First-principles data

## L12 Pt3Co, Au on the Pt site, site fraction 1/24
PBEsol+DMFT results
largest paramagnetic-state d-shell local moment at long times: 1.758 μB
largest unscreened (instantaneous) d-shell local moment: 1.970 μB

## CoMn2Si (Pmmm), Ge on the Si site, site fraction 1/8
PBEsol+DMFT results
largest paramagnetic-state d-shell local moment at long times: 2.872 μB
largest unscreened (instantaneous) d-shell local moment: 3.184 μB